zinc blende ZnO with Sn on 4.17% of the cation sites and compensating vacancies on 4.17% of the cation sites, stress-free, one quasi-random Zn44Sn2O48 cell by HSE06 on r²SCAN+rVV10 geometries (remark: not checked against measurements) -> total energy relative to the wurtzite structure 30.0 meV per formula unit
In/Y co-doped rocksalt AlN with 8.33% In and 8.33% Y on the cation sites, zero pressure, one Al40In4Y4N48 SQS by DFT (PBEsol) (remark: the same calculation in r2SCAN+rVV10 missed its lab check) -> total energy relative to the wurtzite structure 311.1 meV per formula unit
rock salt AlN with Mg on 12.5% of the cation sites and Zr on 12.5% of the cation sites, stress-free, one quasi-random Al36Mg6Zr6N48 cell by DFT (PBEsol) (remark: the same calculation in r2SCAN+rVV10 missed its lab check) -> total energy relative to the wurtzite structure 147.0 meV per formula unit
Ca/Si co-doped rocksalt Al0.67Sc0.33N with 8.33% Ca and 8.33% Si on the cation sites, zero pressure, one Al24Sc16Si4Ca4N48 SQS by HSE06 on r²SCAN+rVV10 geometries (remark: the same calculation in r2SCAN+rVV10 missed its lab check) -> total energy relative to the wurtzite structure 190.5 meV per formula unit
rock salt GaN with Mg on 4.17% of the cation sites and Sn on 4.17% of the cation sites, stress-free, one quasi-random Ga44Mg2Sn2N48 cell by HSE06 on r²SCAN+rVV10 geometries (remark: the same calculation in r2SCAN+rVV10 missed its lab check) -> total energy relative to the wurtzite structure 873.5 meV per formula unit
Ga/Y co-doped zinc-blende AlN (16.7% Ga and 16.7% Y, as fractions of cation sites), zero pressure, one Al32Ga8Y8N48 SQS by DFT (r2SCAN) (remark: not checked against measurements) -> total energy relative to the wurtzite structure 52.1 meV per formula unit
ZnO with 8.33% cation-site La doping compensated by 4.17% cation-site vacancies in the layered-hexagonal (h-BN-type) phase, layers held planar, zero pressure, one Zn42La4O48 SQS by HSE06 on r²SCAN+rVV10 geometries (remark: not checked against measurements) -> total energy relative to the wurtzite structure 129.5 meV per formula unit
zinc blende ZnO with Na on 8.33% of the cation sites and compensating vacancies on 4.17% of the O sites, stress-free, one quasi-random Zn44Na4O46 cell by HSE06 on r²SCAN+rVV10 geometries (remark: not checked against measurements) -> total energy relative to the wurtzite structure 27.2 meV per formula unit